Calculated properties

crystal  symmetry  case  theory  remark  top zone-centre optical mode [cm-1]
CuIn2LaSi  Imm2, no. 44  -  DFT (PBEsol)  without LO-TO splitting  313
Cu2InRh  P4/mmm, no. 123  uniaxial strain ∥ [001]: +2.4%  hybrid DFT (HSE06)  without LO-TO splitting  221
InSi  Cmcm, no. 63  -  DFT (PBEsol)  without LO-TO splitting  280
Li2InGaSe4  I-4  +3% uniaxial strain along [001]  DFT (r2SCAN)  without LO-TO splitting  355
Zr2P2O  C2/m  -  DFT (r2SCAN)  without LO-TO splitting  599
LaPdAg2  R3m  on the lattice of LaPdCu2  DFT (PBEsol)  without LO-TO splitting  253
CGe4Sn  Imm2, no. 44  under 3 GPa pressure  DFT (PBEsol)  without LO-TO splitting  521
BrF2Rb  P6_3/mmc, no. 194  shear strain of +1.5% between the [0001] and [1-100] directions  DFT (PBEsol)  without LO-TO splitting  507
CsHNi  Cmcm, no. 63  -  DFT (PBEsol)  without LO-TO splitting  1492
CaZn2P2  P-3m1  +1.5% biaxial strain in the (0001) plane  DFT (PBEsol)  without LO-TO splitting  294
AsBiTe  C2/m, no. 12  under 1 GPa pressure  rVV10  without LO-TO splitting  206
CdHgSe2  P-4m2, no. 115  under 8 GPa pressure  Stillinger-Weber (force field)  without LO-TO splitting  280